- ordered Sn0.2Si0.8C (R3m), Ge at the Si position (site 4 of 4), 1 in 16: PBE computed width of the largest electronic gap close to EF 1.123 eV, computed energy gap between occupied and unoccupied states 1.123 eV
- ordered In0.25Ga0.75P (R3m): PBEsol unit-cell parameter a 3.918 Å, lattice parameter c 38.56 Å
- Pt4TeSSe6 (Pm): PBE+D3(BJ) density ρ 9.765 g cm⁻³, average nearest-neighbor distance 2.511 Å, unit-cell parameter a 6.551 Å, lattice parameter b 3.786 Å, lattice parameter c 9.693 Å, angle between the a and c axes of the conventional cell 90.11 degrees
- Zn2CdMgO4 (Pm): PBE formation energy -1.59 eV/atom
- marcasite-type FeP2 (Pnnm), (010) surface, 16.8 Å film: HSEsol (remark: doubtful: the step to a band edge, which was taken from another method's bands, may not hold here) computed band-gap energy 1.00 eV [experiment: bulk FeP2 (C18, Pnnm): band gap = 0.4 eV]
- Os2CsO6 (I41/amd), C at the O position, 1 in 24: PBEsol substitution energy E_sub 3.99 eV
- GaTeCl (Pnnm), atomically thin sheet, 1 layer: PBE+D3 E_vac − E_VBM 6.52 eV
- PdTh (Pnma): PET-MAD-S 1.6 (machine-learned potential) (remark: without LO-TO splitting) ω_max(Γ) 135 cm-1
- ordered Ge2.5Si0.5N4 (I-4), neutral N self-interstitial, 28-atom cell: r2SCAN total spin magnetic moment of the cell 1 μB, maximum site-projected spin moment 0.230 μB
- L21 SnMnNi2: PBEsol density of states within about 0.4 eV of the Fermi energy 0.660 states/eV per atom, spin polarization near the Fermi level -29.15 %, maximum site-projected spin moment 3.553 μB
- 4H-germanium (P63/mmc), (0001)-oriented surface, 20.0 Å film, hydrogen-capped: HSEsol conduction band minimum below the vacuum level 3.83 eV
- ordered SnS0.5Te0.5 (Cm), (010)-oriented surface, 8.5 Å film: PBE computed lowest direct band-gap energy E_dir 0.773 eV
- Ni4Fe3 (C2/m), (001)-oriented surface, 17.4 Å film: PBE net spin moment 1.51 μB per atom
- Li2Na2TeSe (R3m), (11-20)-oriented surface, 4.7 Å film: HSE06@PBE computed lowest direct band-gap energy E_dir 3.159 eV
- BiSbTe3 (P2/m): PET-MAD-S 1.6+D3(BJ) (machine-learned potential) average volume per atom 34.0 Å³ per atom
- NbN (I41md), (110) surface, 5.1 Å film: r2SCAN conduction band minimum below the vacuum level 2.70 eV
- Hf4CN3 (Pm-3m), neutral C vacancy, 32-atom cell: PBE density of states within about 0.4 eV of the Fermi energy 0.320 states/eV per atom
- ilmenite-type potassium metaantimonate: PBE (remark: doubtful: it includes the strain energy of another functional's geometry) formation energy -1.45 eV/atom
- Mg2Si (Fm-3m), (110) surface, 9.0 Å film: HSE06 E_vac − E_VBM 4.12 eV
- Mo3NbS3Se5 (Pm): PBE+D3(BJ) (remark: doubtful) density of states within about 0.4 eV of the Fermi energy 0.264 states/eV per atom
- Ga3Al2P5 (Cm), neutral Al-on-Ga antisite (site 1 of 3), 30-atom cell, from the pure elements: LDA (remark: doubtful: it includes the strain energy of another functional's geometry) E_f -0.44 eV
- HfTi3N4 (Cmmm), under +1% of biaxial strain in the (001) plane ({110} on the underlying cubic axes): PBE+SOC density of states within about 0.4 eV of the Fermi energy 0.418 states/eV per atom
- Ag6MgCl8 (Fm-3m), neutral Cl self-interstitial, 30-atom cell: PBEsol max. displacement of host atoms 2.216 Å
- SnBiSbTe4 (R3m), sheet, 2 layers: rev-vdW-DF2 (remark: doubtful) E_vac − E_VBM 5.04 eV